Relaxed structures from a DFT study of interstitial H near the interface of nitrided SiO2 on Si(110)

They can include metastable forms and reference structures, such as a clean host or a free molecule. Learned potentials proposed many of the starting structures, and made any amorphous part.

A periodic cell (H5N8O68Si155, charge +1), relaxed in HSE06:
236
Lattice="10.8886 0 0 0 11.5491 0 -0.726 -0.4287 31.4864" pbc="T T T"
Si 1.333 7.775 0.554
Si 2.54 5.649 0.698
Si 7.742 1.77 0.878
Si 7.965 5.518 0.945
Si 6.68 7.496 0.939
Si 2.815 9.535 0.9
Si 6.543 11.331 0.942
Si 7.968 9.451 1.05
Si 1.258 11.351 0.999
Si 2.356 1.895 1.076
Si 1.083 3.865 1.095
Si 6.507 3.703 1.173
Si 10.785 7.617 2.611
Si 9.322 1.78 2.701
Si 3.834 5.716 2.742
Si 9.355 5.718 2.822
Si 3.797 1.779 2.947
Si 10.604 3.753 2.935
Si 5.306 7.541 2.856
Si 3.969 9.476 2.909
Si 9.368 9.496 2.914
Si 5.22 11.431 2.882
Si 10.732 11.42 2.887
Si 5.106 3.743 2.99
Si 7.979 1.811 4.673
Si 2.489 5.675 4.685
Si 7.98 5.685 4.75
Si 1.14 7.591 4.652
Si 1.151 3.73 4.789
Si 6.617 3.748 4.78
Si 6.617 7.58 4.791
Si 2.513 9.493 4.754
Si 7.975 9.501 4.805
Si 1.157 11.425 4.822
Si 6.629 11.441 4.759
Si 2.492 1.798 4.865
Si 9.322 1.815 6.631
Si 3.872 5.66 6.618
Si 10.68 7.59 6.615
Si 3.901 1.813 6.733
Si 5.255 3.745 6.693
Si 10.682 3.738 6.695
Si 9.33 5.663 6.676
Si 5.231 7.584 6.681
Si 3.88 9.51 6.673
Si 9.319 9.506 6.722
Si 5.252 11.431 6.683
Si 10.669 11.43 6.712
Si 1.158 7.588 8.549
Si 1.159 -0.11 8.614
Si 6.602 -0.116 8.616
Si 2.526 1.811 8.639
Si 7.959 1.812 8.565
Si 1.165 3.734 8.598
Si 6.608 3.743 8.604
Si 2.517 5.663 8.55
Si 7.966 5.667 8.599
Si 6.596 7.582 8.6
Si 2.514 9.514 8.587
Si 7.954 9.506 8.632
Si -0.205 -0.112 10.526
Si 5.237 -0.116 10.546
Si 9.327 1.811 10.489
Si -0.2 3.735 10.505
Si 5.235 3.741 10.507
Si 3.872 5.664 10.478
Si 9.332 5.665 10.52
Si -0.199 7.592 10.491
Si 5.228 7.589 10.507
Si 3.873 9.513 10.509
Si 9.326 9.512 10.544
Si 3.885 1.811 10.557
Si 1.159 -0.11 12.443
Si 7.953 1.805 12.403
Si 1.161 3.728 12.419
Si 6.604 3.733 12.408
Si 2.512 5.666 12.398
Si 7.952 5.672 12.435
Si 1.158 7.594 12.421
Si 6.597 7.597 12.418
Si 2.522 9.521 12.434
Si 6.601 -0.113 12.476
Si 2.527 1.801 12.481
Si 7.962 9.514 12.469
Si -0.216 -0.108 14.347
Si 9.286 1.787 14.333
Si -0.267 3.723 14.28
Si 5.219 3.717 14.298
Si 3.913 5.669 14.286
Si -0.215 7.596 14.346
Si 5.25 7.614 14.336
Si 3.91 9.549 14.339
Si 3.882 1.783 14.421
Si 9.31 5.667 14.362
Si 9.329 9.525 14.392
Si 5.294 -0.113 14.453
Si 1.121 3.735 16.136
Si 2.496 5.629 16.14
Si 6.571 3.697 16.188
Si 1.279 7.627 16.17
Si 6.672 7.637 16.214
Si 2.545 9.587 16.238
Si 1.075 -0.121 16.305
Si 2.426 1.814 16.294
Si 7.948 1.804 16.275
Si 7.893 5.647 16.255
Si 8.063 9.523 16.386
Si 6.614 -0.153 16.459
Si 3.931 5.642 17.954
Si 9.406 5.701 18.024
Si -0.087 7.561 18.031
Si 5.217 7.572 17.999
Si 5.225 3.711 18.083
Si -0.168 3.787 18.052
Si 3.741 1.782 18.228
Si 9.314 1.891 18.18
Si 3.804 9.401 18.209
Si 5.091 -0.087 18.334
Si -0.258 -0.041 18.283
Si 9.432 9.44 18.363
O 6.33 4.007 19.304
O 0.888 4.078 19.318
H 8.466 1.958 19.402
O 3.16 5.831 19.425
H 1.319 6.249 19.381
O 2.765 8.908 19.427
O 5.913 7.483 19.483
O 0.711 0.23 19.58
O 9.054 5.918 19.653
N 0.715 7.015 19.714
O 8.562 9.08 19.715
O 5.615 0.403 19.87
N 3.148 1.411 19.886
Si 1.649 1.038 20.606
Si 1.919 8.113 20.551
Si 10.211 6.288 20.733
Si 4.601 1.287 20.831
Si 1.02 3.912 20.936
Si 5.994 4.026 20.895
Si 3.454 5.672 21.03
O 4.932 2.848 21.097
Si 5.913 7.138 21.052
O 0.874 2.337 21.23
Si 8.517 8.498 21.232
N 5.186 5.543 21.304
O 2.479 4.442 21.443
O 1.089 9.228 21.358
O 7.435 7.327 21.491
N -0.258 4.879 21.608
O 9.854 7.62 21.562
O 7.319 3.555 21.706
N 2.844 7.166 21.68
O 1.968 0.104 21.87
O 5.154 8.287 21.907
O 8.301 9.78 22.153
O 4.647 0.665 22.31
O 8.248 0.918 22.338
Si 1.681 10.219 22.506
Si 7.79 2.427 22.803
Si 3.815 8.131 22.798
O 3.058 9.537 23.011
Si 8.039 11.033 23.125
Si 9.982 4.517 23.194
O 9.148 3.121 23.378
O 8.969 5.693 23.632
Si 5.496 0.751 23.691
O 6.462 2.099 23.729
O 0.635 10.395 23.677
O 6.524 11.042 23.701
O 0.461 4.486 24.059
O 4.219 7.587 24.259
O 9.043 10.843 24.361
O 6.73 6.846 24.528
O 4.41 0.65 24.889
Si -0.354 10.602 24.916
Si 8.142 6.165 24.958
Si 5.317 6.988 25.305
O 0.776 6.801 25.419
Si 0.913 5.169 25.453
O 0.042 0.382 25.746
O 4.783 5.538 25.7
O 9.035 7.288 25.687
O 2.38 4.615 25.842
H 7.873 5.013 25.825
O -0.215 9.281 25.838
Si -0.379 7.706 26.171
Si 4.138 -0.076 26.318
O 4.997 10.129 26.329
O -0.254 4.721 26.478
Si 3.81 4.689 26.638
O 5.542 7.743 26.724
O 2.62 11.031 26.716
O 4.653 3.318 26.853
Si -0.433 0.777 27.245
O 8.976 0.123 27.391
O 4.7 0.844 27.503
O -0.455 2.356 27.495
Si 5.625 9.177 27.461
O 7.148 9.658 27.687
O -0.285 7.453 27.761
Si -0.202 3.904 27.857
Si 4.844 2.315 28.114
O 3.54 5.334 28.098
Si 1.903 10.713 28.154
O 0.625 0.13 28.288
O 1.483 9.175 28.412
Si 8.208 10.651 28.381
O 1.249 4.151 28.495
O 9.584 4.518 28.864
O 4.799 9.203 28.878
O 6.201 2.281 28.988
Si 0.682 7.873 28.985
O 9.346 9.725 29.048
O 3.64 2.725 29.089
Si 2.297 5.206 29.14
O 1.734 6.699 29.268
O 2.965 11.034 29.346
O 7.448 -0.002 29.483
O 8.595 2.388 29.824
Si 7.252 1.525 29.993
Si 3.993 9.989 30.065
Si 9.119 3.847 30.258
H 2.719 0.979 30.526
N -0.111 8.022 30.52
Si 3.432 3.108 30.645
Si 9.672 9.34 30.577
N 2.636 4.646 30.723
O 8.061 4.805 31.012
O 4.98 10.856 30.996
O 3.109 9.055 31.058
N 2.632 1.731 31.201
O -0.505 3.553 31.191
H 5.082 7.112 31.217
O 4.876 3.359 31.299
O 8.282 8.939 31.266
O -0.559 10.656 31.265

A periodic cell (H5N8O68Si155, net moment 1 μB), relaxed in HSE06:
236
Lattice="10.8886 0 0 0 11.5491 0 -0.726 -0.4287 31.4864" pbc="T T T"
Si 1.332 7.778 0.549
Si 2.542 5.651 0.699
Si 7.742 1.778 0.885
Si 7.956 5.526 0.944
Si 6.673 7.505 0.938
Si 2.81 9.541 0.903
Si 6.542 11.34 0.943
Si 7.967 9.457 1.043
Si 1.25 11.355 1
Si 2.347 1.9 1.075
Si 1.079 3.873 1.097
Si 6.501 3.707 1.173
Si 10.781 7.623 2.598
Si 9.319 1.788 2.704
Si 3.83 5.723 2.742
Si 9.348 5.726 2.819
Si 3.789 1.786 2.944
Si 10.6 3.763 2.936
Si 5.3 7.55 2.856
Si 3.963 9.485 2.91
Si 9.362 9.503 2.908
Si 5.216 11.439 2.879
Si 10.726 11.427 2.887
Si 5.1 3.75 2.986
Si 1.133 7.6 4.636
Si 7.975 1.819 4.673
Si 2.484 5.684 4.683
Si 7.973 5.694 4.747
Si 1.145 3.74 4.789
Si 6.611 3.756 4.776
Si 6.611 7.589 4.791
Si 2.507 9.501 4.753
Si 7.969 9.509 4.799
Si 1.151 11.432 4.822
Si 6.624 11.451 4.756
Si 2.485 1.807 4.862
Si 9.316 1.825 6.63
Si 3.866 5.669 6.616
Si 10.672 7.6 6.591
Si 3.892 1.823 6.729
Si 10.677 3.749 6.695
Si 5.248 3.754 6.688
Si 9.322 5.673 6.673
Si 5.225 7.594 6.682
Si 3.874 9.52 6.671
Si 9.311 9.516 6.716
Si 5.245 11.442 6.677
Si 10.663 11.439 6.711
Si 2.512 5.674 8.547
Si 1.151 7.598 8.514
Si 1.152 -0.1 8.614
Si 6.593 -0.104 8.609
Si 2.518 1.822 8.636
Si 7.954 1.822 8.563
Si 1.158 3.747 8.597
Si 6.6 3.751 8.599
Si 7.956 5.677 8.597
Si 6.586 7.593 8.602
Si 2.508 9.524 8.586
Si 7.944 9.517 8.626
Si -0.21 7.603 10.436
Si -0.214 -0.104 10.525
Si 5.23 -0.103 10.539
Si 9.322 1.822 10.487
Si -0.211 3.751 10.502
Si 5.229 3.752 10.502
Si 3.866 5.675 10.478
Si 9.319 5.679 10.517
Si 5.223 7.601 10.514
Si 3.867 9.525 10.511
Si 9.314 9.521 10.536
Si 3.875 1.823 10.555
Si 1.141 7.606 12.348
Si 1.148 -0.104 12.443
Si 7.948 1.819 12.4
Si 1.147 3.746 12.417
Si 6.601 3.747 12.402
Si 2.502 5.682 12.393
Si 7.949 5.686 12.444
Si 6.592 7.612 12.428
Si 2.512 9.526 12.434
Si 6.596 -0.099 12.465
Si 2.504 1.816 12.47
Si 7.96 9.528 12.472
Si -0.229 -0.102 14.347
Si 9.28 1.798 14.333
Si -0.278 3.74 14.283
Si 5.209 3.729 14.286
Si 3.906 5.681 14.288
Si -0.215 7.61 14.269
Si 3.902 9.562 14.347
Si 5.266 -0.085 14.423
Si 3.86 1.803 14.401
Si 9.303 5.687 14.377
Si 5.248 7.626 14.355
Si 9.317 9.53 14.406
Si 1.293 7.644 16.038
Si 1.121 3.75 16.135
Si 2.495 5.644 16.148
Si 6.566 3.71 16.172
Si 6.676 7.644 16.235
Si 1.066 -0.106 16.304
Si 2.418 1.827 16.285
Si 7.931 1.812 16.268
Si 7.899 5.65 16.29
Si 2.535 9.599 16.251
Si 6.567 -0.129 16.424
Si 8.019 9.563 16.388
Si -0.309 7.666 17.615
Si 3.938 5.641 17.968
Si 9.435 5.727 18.045
Si 5.208 7.577 18.014
Si 5.226 3.705 18.07
Si -0.152 3.806 18.062
Si 3.737 1.783 18.221
Si 9.312 1.918 18.166
Si 3.767 9.378 18.248
Si 5.063 -0.1 18.318
Si -0.265 -0.015 18.281
Si 9.393 9.488 18.33
O 0.909 4.03 19.331
O 6.325 3.993 19.299
H 8.458 1.981 19.383
H 1.293 6.269 19.364
O 3.232 5.802 19.459
O 5.878 7.494 19.51
O 2.785 8.883 19.496
O 0.705 0.244 19.584
O 9.13 5.945 19.666
O 8.623 9.052 19.719
O 5.615 0.396 19.846
N 3.154 1.412 19.882
N 0.808 6.927 19.961
Si 1.659 1.037 20.61
Si 1.937 8.053 20.623
Si 4.611 1.275 20.819
Si 10.294 6.297 20.767
Si 6.011 4.01 20.896
Si 1.027 3.91 20.957
O 4.948 2.83 21.107
Si 3.484 5.668 21.068
Si 5.941 7.119 21.072
Si 8.557 8.453 21.229
O 0.905 2.33 21.265
N 5.223 5.521 21.335
O 1.139 9.19 21.449
O 2.483 4.452 21.474
O 7.479 7.27 21.451
N -0.281 4.827 21.63
O 9.871 7.595 21.64
O 7.34 3.518 21.693
N 2.954 7.171 21.745
O 2.003 0.09 21.858
O 5.267 8.28 21.985
O 8.284 9.74 22.143
O 4.679 0.634 22.295
O 8.247 0.885 22.32
Si 1.759 10.214 22.532
Si 7.799 2.394 22.794
Si 3.901 8.148 22.831
O 3.157 9.568 23.03
Si 8.057 10.998 23.107
Si 9.98 4.47 23.199
O 9.146 3.073 23.404
Si 5.517 0.721 23.679
O 6.473 2.073 23.726
O 8.97 5.637 23.675
O 0.751 10.427 23.738
O 6.554 11.02 23.723
O 0.457 4.444 24.083
O 4.258 7.627 24.321
O 9.099 10.819 24.317
O 6.753 6.83 24.563
O 4.426 0.624 24.88
Si -0.311 10.604 24.91
Si 8.163 6.146 24.989
Si 5.344 6.988 25.339
Si 0.916 5.16 25.449
O 0.792 6.794 25.413
O 4.792 5.539 25.722
O 9.056 7.29 25.689
O 0.035 0.39 25.758
O -0.191 9.284 25.844
O 2.382 4.608 25.855
H 7.889 5.026 25.897
Si -0.357 7.707 26.161
Si 4.143 -0.089 26.309
O 4.979 10.102 26.343
O -0.246 4.736 26.494
Si 3.813 4.685 26.643
O 2.618 11.043 26.717
O 5.576 7.725 26.77
O 4.652 3.311 26.856
Si -0.435 0.786 27.252
O 8.97 0.143 27.407
O 4.712 0.832 27.494
O -0.451 2.365 27.511
Si 5.628 9.171 27.478
O 7.143 9.679 27.697
O -0.261 7.453 27.755
Si -0.202 3.914 27.865
Si 4.843 2.303 28.11
O 3.546 5.325 28.108
Si 1.905 10.722 28.152
O 0.623 0.134 28.295
O 1.495 9.183 28.42
Si 8.21 10.661 28.389
O 1.245 4.158 28.516
O 9.58 4.528 28.868
O 4.804 9.204 28.898
O 6.199 2.271 28.989
Si 0.694 7.878 28.982
O 9.349 9.726 29.044
O 3.639 2.709 29.088
Si 2.301 5.211 29.147
O 1.75 6.708 29.278
O 2.968 11.045 29.345
O 7.46 -0.001 29.508
O 8.59 2.397 29.83
Si 7.251 1.528 30.001
Si 3.992 10 30.07
Si 9.113 3.857 30.26
H 2.707 0.98 30.526
N -0.108 8.024 30.514
Si 3.431 3.104 30.641
Si 9.672 9.338 30.572
N 2.643 4.647 30.728
O 8.051 4.815 31.011
O 4.975 10.873 30.999
O 3.107 9.068 31.064
N 2.622 1.733 31.2
O -0.513 3.567 31.196
H 5.076 7.119 31.216
O 4.878 3.348 31.293
O 8.28 8.936 31.259
O -0.564 10.656 31.265

A periodic cell (H5N8O68Si155, net moment 1 μB), relaxed in HSE06:
236
Lattice="10.8886 0 0 0 11.5491 0 -0.726 -0.4287 31.4864" pbc="T T T"
Si 1.339 7.777 0.555
Si 2.544 5.647 0.699
Si 7.747 1.768 0.875
Si 6.687 7.494 0.94
Si 2.823 9.536 0.896
Si 6.547 11.33 0.938
Si 7.97 5.515 0.951
Si 1.264 11.351 0.997
Si 2.366 1.893 1.074
Si 1.09 3.861 1.097
Si 7.974 9.45 1.05
Si 6.511 3.7 1.173
Si 10.794 7.616 2.611
Si 9.329 1.778 2.697
Si 3.839 5.713 2.742
Si 9.364 5.716 2.824
Si 3.805 1.775 2.944
Si 10.613 3.75 2.938
Si 5.312 7.538 2.856
Si 3.975 9.475 2.905
Si 9.375 9.495 2.913
Si 5.229 11.428 2.88
Si 10.741 11.418 2.886
Si 5.113 3.741 2.989
Si 7.99 1.808 4.67
Si 2.498 5.672 4.686
Si 1.148 7.589 4.653
Si 1.16 3.727 4.791
Si 6.627 3.745 4.778
Si 7.99 5.683 4.751
Si 6.625 7.577 4.79
Si 2.522 9.491 4.752
Si 7.986 9.497 4.805
Si 1.166 11.422 4.822
Si 6.64 11.438 4.756
Si 2.502 1.795 4.862
Si 9.332 1.812 6.628
Si 3.884 5.656 6.617
Si 10.692 7.586 6.618
Si 3.912 1.81 6.728
Si 5.267 3.742 6.692
Si 10.694 3.735 6.697
Si 9.34 5.659 6.676
Si 5.243 7.58 6.681
Si 3.891 9.507 6.67
Si 9.329 9.502 6.722
Si 5.264 11.427 6.679
Si 10.68 11.426 6.713
Si 1.172 -0.114 8.615
Si 2.539 1.807 8.633
Si 7.972 1.808 8.562
Si 1.178 3.731 8.598
Si 6.62 3.74 8.604
Si 2.532 5.658 8.55
Si 7.98 5.664 8.601
Si 1.171 7.582 8.55
Si 6.608 7.578 8.6
Si 2.528 9.51 8.585
Si 7.968 9.501 8.634
Si 6.614 11.428 8.611
Si -0.19 -0.117 10.527
Si 5.252 -0.121 10.539
Si 3.899 1.808 10.548
Si 9.342 1.806 10.483
Si -0.185 3.731 10.507
Si 5.251 3.738 10.509
Si 3.885 5.66 10.479
Si 9.345 5.661 10.522
Si -0.18 7.584 10.495
Si 5.245 7.584 10.508
Si 3.888 9.507 10.506
Si 9.345 9.504 10.543
Si 1.175 -0.114 12.444
Si 7.972 1.798 12.396
Si 1.171 3.727 12.424
Si 6.625 3.728 12.409
Si 2.527 5.662 12.4
Si 7.973 5.667 12.441
Si 1.168 7.591 12.433
Si 6.615 7.591 12.418
Si 2.533 9.516 12.427
Si 6.627 -0.126 12.458
Si 2.54 1.8 12.467
Si 7.988 9.503 12.47
Si 9.312 1.78 14.32
Si -0.246 3.722 14.297
Si 5.246 3.711 14.301
Si 3.931 5.655 14.284
Si 5.258 7.61 14.329
Si 3.916 9.54 14.331
Si -0.192 -0.113 14.355
Si 5.31 -0.129 14.418
Si 3.915 1.765 14.384
Si 9.33 5.674 14.371
Si -0.194 7.597 14.37
Si 9.341 9.528 14.407
Si 1.157 3.676 16.145
Si 2.51 5.592 16.129
Si 6.637 3.707 16.17
Si 1.286 7.584 16.201
Si 6.676 7.667 16.204
Si 2.54 9.554 16.222
Si 1.098 -0.138 16.318
Si 2.501 1.752 16.261
Si 7.969 1.791 16.253
Si 7.913 5.685 16.263
Si 6.592 -0.132 16.434
Si 8.07 9.545 16.403
Si 3.956 5.66 17.929
Si -0.203 3.795 18.029
Si 9.421 5.737 18.036
Si 5.213 7.611 17.984
Si 5.322 3.764 18.066
Si 0.01 7.517 18.133
Si 9.322 1.873 18.159
Si 3.759 9.417 18.218
Si -0.248 -0.054 18.303
Si 5.032 -0.062 18.296
Si 3.482 2.205 18.368
Si 9.485 9.397 18.355
H 2.587 3.371 18.594
O 0.732 4.112 19.348
O 6.381 4.052 19.318
H 8.445 1.938 19.361
O 3.217 5.84 19.39
O 2.731 8.934 19.423
O 5.907 7.498 19.464
O 0.693 0.247 19.618
O 9.078 5.926 19.664
O 8.623 9.049 19.722
O 5.637 0.487 19.758
N 0.645 7.116 19.752
N 3.162 1.315 19.904
Si 1.842 8.096 20.517
Si 1.644 1.041 20.648
Si 10.271 6.35 20.716
Si 4.628 1.291 20.793
Si 0.989 3.956 20.934
Si 5.986 4.054 20.898
Si 3.429 5.701 20.99
Si 5.9 7.149 21.034
O 4.925 2.86 21.054
O 0.903 2.37 21.235
Si 8.531 8.479 21.244
N 5.171 5.561 21.303
O 2.47 4.462 21.403
O 1.104 9.258 21.382
O 7.416 7.333 21.479
N -0.257 4.924 21.64
O 7.293 3.565 21.728
N 2.827 7.187 21.657
O 9.818 7.591 21.669
O 1.948 0.137 21.936
O 5.149 8.306 21.886
O 8.28 9.787 22.136
O 4.726 0.647 22.262
O 8.236 0.926 22.337
Si 1.7 10.222 22.524
Si 7.788 2.438 22.807
Si 3.802 8.137 22.761
O 3.088 9.559 23.022
Si 8.046 11.032 23.114
Si 9.979 4.537 23.191
O 9.148 3.13 23.374
Si 5.515 0.746 23.675
O 6.466 2.101 23.745
O 8.959 5.684 23.686
O 0.682 10.367 23.732
O 6.544 11.042 23.729
O 0.448 4.477 24.084
O 4.21 7.584 24.23
O 9.066 10.845 24.34
O 6.726 6.861 24.534
O 4.4 0.646 24.856
Si -0.345 10.6 24.921
Si 8.126 6.171 24.988
Si 5.301 7.002 25.282
O 0.758 6.812 25.43
Si 0.899 5.18 25.457
O 4.774 5.552 25.697
O 9.013 7.295 25.727
O 0.037 0.388 25.753
O 2.367 4.633 25.861
H 7.831 5.039 25.875
O -0.241 9.294 25.877
Si -0.396 7.714 26.185
Si 4.133 -0.068 26.289
O 5.005 10.148 26.322
O -0.257 4.737 26.5
Si 3.805 4.707 26.635
O 5.518 7.755 26.71
O 2.619 11.029 26.707
O 4.651 3.337 26.851
Si -0.433 0.781 27.248
O 8.974 0.134 27.403
Si 5.622 9.184 27.447
O 4.684 0.861 27.475
O -0.448 2.36 27.511
O 7.148 9.656 27.684
O -0.282 7.453 27.777
Si -0.198 3.909 27.866
Si 4.838 2.323 28.099
O 3.545 5.343 28.105
Si 1.907 10.715 28.145
O 0.627 0.129 28.29
O 1.493 9.177 28.418
Si 8.207 10.65 28.378
O 1.252 4.154 28.512
O 9.59 4.519 28.879
O 4.801 9.211 28.87
O 6.195 2.272 28.977
Si 0.689 7.877 28.989
O 9.345 9.726 29.049
O 3.642 2.729 29.087
Si 2.303 5.211 29.145
O 1.741 6.704 29.284
O 2.969 11.042 29.339
O 7.442 -0.008 29.485
O 8.587 2.387 29.82
Si 7.245 1.521 29.986
Si 3.996 9.994 30.056
Si 9.12 3.839 30.263
H 2.718 0.984 30.517
N -0.105 8.027 30.524
Si 3.439 3.11 30.642
Si 9.676 9.342 30.576
N 2.646 4.649 30.728
O 8.066 4.801 31.019
O 4.983 10.857 30.993
O 3.114 9.059 31.052
N 2.639 1.733 31.197
O -0.509 3.532 31.199
H 5.093 7.109 31.216
O 4.885 3.356 31.296
O 8.287 8.938 31.267
O -0.557 10.659 31.266

A periodic cell (H5N8O68Si155, charge -1), relaxed in HSE06:
236
Lattice="10.8886 0 0 0 11.5491 0 -0.726 -0.4287 31.4864" pbc="T T T"
Si 1.339 7.776 0.565
Si 2.547 5.649 0.703
Si 7.746 1.763 0.873
Si 7.978 5.511 0.949
Si 6.692 7.49 0.938
Si 2.826 9.532 0.903
Si 6.546 11.325 0.941
Si 1.27 11.35 0.999
Si 2.372 1.892 1.072
Si 1.094 3.86 1.097
Si 7.977 9.448 1.054
Si 6.515 3.698 1.177
Si 10.797 7.617 2.615
Si 9.33 1.778 2.695
Si 3.843 5.715 2.742
Si 9.368 5.717 2.822
Si 3.808 1.777 2.94
Si 10.616 3.75 2.934
Si 5.316 7.54 2.853
Si 3.979 9.476 2.909
Si 9.379 9.497 2.914
Si 5.231 11.43 2.881
Si 10.745 11.42 2.886
Si 5.117 3.743 2.99
Si 7.993 1.812 4.669
Si 2.502 5.676 4.686
Si 7.993 5.688 4.748
Si 1.152 7.593 4.655
Si 1.163 3.731 4.787
Si 6.63 3.75 4.778
Si 6.628 7.582 4.788
Si 2.526 9.495 4.754
Si 7.989 9.502 4.804
Si 1.168 11.426 4.822
Si 6.643 11.443 4.756
Si 2.506 1.799 4.855
Si 9.335 1.819 6.628
Si 3.887 5.663 6.616
Si 10.695 7.594 6.617
Si 3.916 1.817 6.717
Si 5.271 3.749 6.691
Si 10.697 3.743 6.694
Si 9.343 5.667 6.673
Si 5.246 7.588 6.679
Si 3.894 9.514 6.67
Si 9.331 9.509 6.721
Si 5.268 11.435 6.678
Si 10.683 11.433 6.713
Si 2.535 5.668 8.548
Si 1.175 7.593 8.549
Si 1.174 -0.104 8.614
Si 6.617 -0.111 8.611
Si 2.542 1.816 8.615
Si 7.975 1.818 8.562
Si 1.18 3.74 8.594
Si 6.623 3.75 8.602
Si 7.983 5.674 8.598
Si 6.609 7.588 8.598
Si 2.531 9.521 8.585
Si 7.97 9.511 8.632
Si -0.187 -0.106 10.528
Si 5.255 -0.107 10.539
Si 3.9 1.82 10.524
Si 9.345 1.818 10.484
Si -0.182 3.744 10.502
Si 5.253 3.751 10.505
Si 3.886 5.672 10.477
Si 9.349 5.675 10.517
Si -0.176 7.598 10.493
Si 5.245 7.597 10.505
Si 3.889 9.522 10.506
Si 9.347 9.516 10.541
Si 1.173 -0.1 12.447
Si 2.543 1.812 12.433
Si 7.974 1.813 12.397
Si 1.172 3.739 12.419
Si 6.63 3.746 12.403
Si 2.528 5.676 12.398
Si 7.975 5.686 12.434
Si 1.171 7.607 12.431
Si 6.616 7.608 12.414
Si 2.536 9.532 12.429
Si 6.629 -0.111 12.461
Si 7.989 9.519 12.467
Si 3.918 1.775 14.331
Si 9.308 1.796 14.327
Si -0.25 3.739 14.291
Si 5.25 3.721 14.29
Si 3.935 5.669 14.28
Si 5.26 7.626 14.326
Si 3.923 9.56 14.331
Si -0.193 -0.098 14.364
Si 5.32 -0.111 14.425
Si 9.332 5.69 14.363
Si -0.196 7.618 14.365
Si 9.336 9.545 14.407
Si 1.168 3.699 16.122
Si 2.501 5.624 16.117
Si 2.537 1.809 16.207
Si 6.617 3.722 16.18
Si 7.907 5.692 16.249
Si 1.297 7.625 16.186
Si 6.677 7.676 16.203
Si 2.56 9.588 16.231
Si 1.13 -0.087 16.308
Si 7.95 1.801 16.253
Si 8.052 9.574 16.397
Si 6.56 -0.116 16.476
Si 3.95 5.65 17.914
Si 5.233 3.709 18.038
Si -0.184 3.813 18.007
Si 9.432 5.75 18.01
Si 5.191 7.603 17.968
Si 9.333 1.895 18.142
Si 0.01 7.543 18.111
Si 3.804 9.447 18.223
Si -0.227 -0.027 18.301
Si 4.961 0.04 18.34
Si 3.54 1.994 18.341
Si 9.487 9.424 18.336
H 2.525 3.081 18.607
O 6.309 3.998 19.298
O 0.739 4.154 19.329
H 8.467 1.968 19.351
O 3.209 5.848 19.377
O 5.908 7.472 19.443
O 2.742 8.949 19.411
O 0.671 0.254 19.648
O 9.087 5.944 19.64
N 0.648 7.142 19.732
O 8.628 9.072 19.709
O 5.639 0.434 19.851
N 3.15 1.243 20.015
Si 1.855 8.111 20.494
Si 1.62 1.04 20.698
Si 10.277 6.371 20.692
Si 4.617 1.247 20.856
Si 0.992 3.969 20.908
Si 5.959 4.018 20.88
Si 3.431 5.702 20.972
Si 5.909 7.124 21.008
O 4.922 2.822 21.126
O 0.869 2.394 21.23
Si 8.524 8.484 21.22
N 5.169 5.543 21.291
O 2.468 4.471 21.399
O 1.114 9.261 21.378
O 7.426 7.321 21.451
N -0.25 4.949 21.621
N 2.834 7.194 21.64
O 7.295 3.564 21.701
O 9.819 7.608 21.652
O 5.174 8.283 21.879
O 1.799 0.164 22.041
O 8.25 9.779 22.131
O 4.713 0.624 22.343
O 8.235 0.928 22.327
Si 1.695 10.204 22.542
Si 3.815 8.142 22.731
Si 7.792 2.447 22.784
O 3.125 9.579 22.975
Si 8.054 11.035 23.102
Si 9.982 4.55 23.159
O 9.153 3.142 23.348
Si 5.541 0.759 23.715
O 8.964 5.695 23.673
O 6.491 2.116 23.757
O 0.738 10.208 23.816
O 6.579 11.06 23.782
O 0.444 4.489 24.071
O 4.203 7.596 24.219
O 9.111 10.844 24.298
O 6.717 6.849 24.529
O 4.439 0.678 24.915
Si -0.335 10.551 24.931
Si 8.108 6.138 24.971
Si 5.288 7.003 25.265
Si 0.886 5.176 25.449
O 0.735 6.808 25.454
O 4.757 5.555 25.692
O 0.055 0.345 25.758
H 7.8 4.98 25.82
O 8.982 7.234 25.771
O 2.354 4.628 25.863
O -0.322 9.273 25.933
Si -0.434 7.686 26.213
Si 4.147 -0.061 26.321
O 5.014 10.152 26.346
O -0.264 4.712 26.492
Si 3.795 4.704 26.628
O 5.51 7.749 26.702
O 2.631 11.028 26.727
O 4.645 3.334 26.852
Si -0.427 0.757 27.242
O 8.972 0.124 27.399
O 4.687 0.854 27.525
O -0.438 2.336 27.505
Si 5.624 9.168 27.452
O 7.153 9.631 27.698
O -0.302 7.424 27.806
Si -0.2 3.889 27.858
Si 4.845 2.332 28.108
O 3.536 5.338 28.101
Si 1.906 10.701 28.152
O 0.625 0.112 28.299
O 1.488 9.161 28.414
Si 8.206 10.641 28.376
O 1.244 4.146 28.516
O 9.581 4.495 28.867
O 4.803 9.192 28.878
O 6.208 2.295 28.981
Si 0.684 7.866 28.997
O 3.649 2.742 29.093
Si 2.297 5.203 29.144
O 9.348 9.728 29.056
O 1.738 6.695 29.294
O 2.961 11.02 29.355
O 7.433 -0.009 29.472
O 8.602 2.366 29.836
Si 7.246 1.518 29.985
Si 3.998 9.978 30.062
Si 9.125 3.828 30.261
H 2.725 0.984 30.515
N -0.104 8.027 30.535
Si 3.442 3.114 30.648
Si 9.679 9.342 30.582
N 2.644 4.648 30.73
O 8.068 4.789 31.015
O 4.984 10.846 30.995
O 3.12 9.041 31.061
N 2.646 1.731 31.196
O -0.497 3.541 31.193
H 5.104 7.104 31.21
O 4.887 3.364 31.301
O 8.286 8.941 31.267
O -0.554 10.66 31.269
